amorphous InGaZnO4 (cooled at 270 K/ps), O atom (bonded to 1 In, 1 Ga and 2 Zn; 3.63 Å from the defect) at an O vacancy (charge 0; the missing O was bonded to 1 In and 3 Zn; nearest metals In at 1.4 Å, Zn at 1.7 Å, Zn at 2.1 Å, Zn at 2.4 Å and Ga at 3.7 Å) / HSE06 on r²SCAN geometries (remark: such values missed their lab check; a learned potential made the glass) / quadrupole coupling C_Q of ¹⁷O: -3.36 MHz